According to r2SCAN+rVV10, the reaction Ta-O + HBr → Ta-Br + H-O of one molecule with one Ta-O bond in non-crystalline Ta₂O₅ (product structure from scission of a representative 1.93 Å bond in a 135° Ta–O–Ta bridge, target Ta originally bound to 5 O, departing O to 2 Ta) (remark: a learned potential made the glass; other bonds change too; the molecule falls apart with next to no barrier; the attacked bond doesn't fully break) has a QTAIM charge of the attacked Ta center of 2.89 e, a net Bader charge on the departing O of -1.28 e, a Bader charge q of the Br from the incoming molecule of -0.61 e and a q_Bader(transferred H) of 0.66 e.